{"compound": "In5As2Sb3", "space_group": "Cm", "system": "neutral H interstitial (H_i), 30-atom cell, chemical potentials of the pure elements", "method": "DFT-r2SCAN", "remark": "doubtful", "formation energy [eV]": 1.33}
{"compound": "Hg2PdRb2Cl8", "space_group": "C2/m", "system": "neutral missing Hg atom (v_Hg), 26-atom cell, chemical potentials of the pure elements", "method": "DFT-HSE06", "formation energy [eV]": 2.05}